We ran transition-state theory on r²SCAN+rVV10 on the reaction SiH3(NiPr2) → SiH2(NiPr2)* + H* (SiH3(NiPr2) = (diisopropylamino)silane) on clean molybdenum (110) surface (in-plane cell area 1.12 nm², pressure of the gas 10 Pa) (remark: this method missed its lab check on sticking probabilities; an upper limit; no saddle was found) and found that its log10 of the reactive sticking coefficient at 250 °C is 0.0.

When the gas-phase reaction Hf(CH3O)3Cp + SiH3OH → Hf(OSiH3)(CH3O)2Cp + CH3OH (second reactant: a molecular model of a lone silanol, in its smallest model; surface modeled: silica) is calculated with transition-state theory with Eckart tunneling on ωB97M-V//ωB97X-D3(BJ) (remark: not checked against measurements; overstated, as the saddle lies below the reactants), the decadic logarithm of the fraction of reactive collisions in the infinite-pressure limit at 100 °C is -3.1, the decadic logarithm of the fraction of reactive collisions in the infinite-pressure limit at 200 °C is -3.9, the decadic logarithm of the fraction of reactive collisions in the infinite-pressure limit at 300 °C is -4.3 and the decadic logarithm of the fraction of reactive collisions in the infinite-pressure limit at 400 °C is -4.6.

We ran transition-state theory with Eckart tunneling on ωB97M-V//ωB97X-D3(BJ) on the gas-phase reaction WF6 + SiCl(OSiH3)3 → WClF5 + SiF(OSiH3)3 (second reactant: a molecular model of a chloride; surface modeled: silica) (remark: not checked against measurements) and found that its decadic logarithm of the fraction of reactive collisions in the infinite-pressure limit at 100 °C is -23.9, its decadic logarithm of the fraction of reactive collisions in the infinite-pressure limit at 200 °C is -20.4, its decadic logarithm of the fraction of reactive collisions in the infinite-pressure limit at 300 °C is -18.0 and its decadic logarithm of the fraction of reactive collisions in the infinite-pressure limit at 400 °C is -16.3.

We ran transition-state theory with Eckart tunneling on ωB97M-V//ωB97X-D3(BJ) on the gas-phase ligand exchange MoH2Cp2 + SiH2Cl2 → MoHCp2Cl + SiH3Cl (remark: not checked against measurements) and found that its decadic logarithm of the fraction of reactive collisions in the infinite-pressure limit at 100 °C is -23.4, its decadic logarithm of the fraction of reactive collisions in the infinite-pressure limit at 200 °C is -19.6, its decadic logarithm of the fraction of reactive collisions in the infinite-pressure limit at 300 °C is -17.0 and its decadic logarithm of the fraction of reactive collisions in the infinite-pressure limit at 400 °C is -15.2.

We ran transition-state theory with Eckart tunneling on ωB97M-V//ωB97X-D3(BJ) on the gas-phase reaction C6H5NH2 + Si(OCH3)(OSiH3)3 → CH3OH + Si(OSiH3)3(NHC6H5) (second reactant: a molecular model of a methoxy group; surface modeled: silica) (remark: not checked against measurements) and found that its decadic logarithm of the fraction of reactive collisions in the infinite-pressure limit at 100 °C is -26.5, its decadic logarithm of the fraction of reactive collisions in the infinite-pressure limit at 200 °C is -22.8, its decadic logarithm of the fraction of reactive collisions in the infinite-pressure limit at 300 °C is -20.3 and its decadic logarithm of the fraction of reactive collisions in the infinite-pressure limit at 400 °C is -18.6.

When the reaction MoCl5 → MoCl4* + Cl* at a full inhibitor layer of 1-hexyne (bound by BuCCH → C6H9* + ½ H2; 5.6 per nm²), less one molecule per cell, on TiN (100), bare (in-plane cell area 1.78 nm², pressure of the gas 10 Pa) is calculated with transition-state theory on rev-vdW-DF2//r²SCAN+rVV10 (remark: not checked against measurements; from a constrained structure, not a true saddle; the inhibitors move aside, over an unknown barrier; the top may be a constrained point on the way into the layer; with estimated vibrations), the log10 of the reactive sticking coefficient at 400 °C is -0.9.

We ran transition-state theory with Eckart tunneling on ωB97M-V//ωB97X-D3(BJ) on the gas-phase protolysis Rh(C2H4)2(acac) + HCl → Rh(C2H4)2Cl + Hacac (Hacac: acetylacetone (enol), acac: acetylacetonate) (remark: this method missed its lab check on rates) and found that its decadic logarithm of the fraction of reactive collisions in the infinite-pressure limit at 100 °C is -7.4, its decadic logarithm of the fraction of reactive collisions in the infinite-pressure limit at 200 °C is -6.6, its decadic logarithm of the fraction of reactive collisions in the infinite-pressure limit at 300 °C is -6.1 and its decadic logarithm of the fraction of reactive collisions in the infinite-pressure limit at 400 °C is -5.8.

When the reaction Mo(PhEt)2 → C16H19Mo* + H* (by C-H scission; Mo(PhEt)2 = bis(ethylbenzene)molybdenum) on bare Pt(111) (1.07 nm² cell, gas at 10 Pa) is calculated with transition-state theory on optB88-vdW//r²SCAN+rVV10 (remark: r2SCAN+rVV10 missed its lab check on sticking probabilities; a structure isn't fully relaxed; crowded by its periodic images; its electronic state is in doubt; with estimated vibrations), the log10 of the reactive sticking coefficient at 250 °C is 0.0.